## (001) facet of monoclinic-phase HfO2, fluorinated to 7.6 bridging F per nm², surface Hf atom (bonded to 4 O and 2 F, and to Cl of the adsorbate; 1.0 Å below the adsorbate-free surface's top heavy atom; Hf-O 2.02 to 2.24 Å, Hf-F 2.08 to 2.11 Å, Hf-adsorbate Cl 2.75 Å) beside intact adsorbed AlCl3, surface concentration Γ = 0.95 nm⁻²
HSE06 ΔSCF on r2SCAN+rVV10 geometries results
remark: its lab check passed, but had no case like this; one of several forms of this termination; the surface is metastable, as it has a lower form; less sure for a transition metal in a compound
Hf 4f7/2 core-level shift with respect to the substrate line: 0.68 eV